DFT results

Within DFT-r2SCAN, a vanadium-for-aluminum substitution in monoclinic Al7BN8 (Cm, #8) (atomically ordered alloy, substitution at the 4b Wyckoff site, 4 neighbouring N atoms, average site–N distance 1.90 Å) is found to have a vanadium Bader net charge at a total defect charge of +2 of 2.01 e, a vanadium Bader net charge at a total defect charge of +1 of 1.87 e, a vanadium Bader net charge at a total defect charge of 0 of 1.66 e, a vanadium Bader net charge at a total defect charge of -1 of 1.35 e and a vanadium Bader net charge at a total defect charge of -2 of 0.92 e. A vanadium-for-silicon substitution in α-quartz SiO2 was studied in DFT-r2SCAN, where its vanadium Bader net charge at a total defect charge of +1 equals 2.37 e, its vanadium Bader net charge at a total defect charge of 0 equals 2.19 e and its vanadium Bader net charge at a total defect charge of -1 equals 1.94 e. Within DFT-HSE06, vanadium on Mo's site beside O on S's site in free-standing monolayer 2H-MoS2 (remark: such sites, shapes and spins missed their lab check) is found to have a Bader partial charge on the V atom, cell charge 0 of 1.57 e, a d_min(O–V) in charge state 0 of 1.93 angstrom, a Bader partial charge on the O atom, cell charge 0 of -1.10 e, a μ_spin, net, at charge -1 of 0.0 Bohr magnetons, a d_min(V–O) in charge state -1 of 1.97 angstrom and a Bader partial charge on the V atom, cell charge -1 of 1.56 e.